wurtzite GaN [P63mc], In on Ga's site next to Li on Ga's site, charge -1, spin 1/2, about Cs symmetry, nucleus: N with 2 Ga at 1.88 Å, 1 Li at 1.95 Å and 1 In at 2.08 Å, 3.24 Å from the atom with the most spin by DD-PBE0 on HSE06 geometries => isotropic ¹⁴N hfcc 5.07 MHz, dipolar hyperfine coupling T of ¹⁴N (A∥ = A_iso + 2T) 2.90 MHz, ¹⁴N NQCC -1.71 MHz, site spin magnetisation (Voronoi-cell integration) 0.055 electrons
2H-aluminum nitride, complex of aluminum-site yttrium and a nitrogen vacancy (Y_{Al}–V_{N}), charge -1, spin 1, about Cs symmetry, nucleus: N with 4 Al at 1.86 to 1.95 Å, 3.65 Å from the atom with the most spin, mean of 2 alike by HSE (remark: the ground state is unsure) => isotropic ¹⁴N hfcc 12.9 MHz, dipolar hyperfine coupling T of ¹⁴N (A∥ = A_iso + 2T) 1.27 MHz, ¹⁴N NQCC 0.13 MHz, ηQ 0.67, site spin magnetisation (Voronoi-cell integration) 0.060 electrons, s-orbital spin population in the atom's PAW sphere 0.009 electrons
h-boron nitride, complex of boron-site silicon and a boron vacancy (Si_{B}–V_{B}), at the measured lattice, charge -3, spin 1/2, about C1 symmetry, nucleus: N with 2 B at 1.43 Å and 1 Si at 1.80 Å, 1.8 Å from the atom with the most spin by r2SCAN on HSE06 geometries (remark: in a test radical the isotropic part was over 25% off the all-electron value) => isotropic ¹⁴N hfcc 23.3 MHz, dipolar hyperfine coupling T of ¹⁴N (A∥ = A_iso + 2T) 2.52 MHz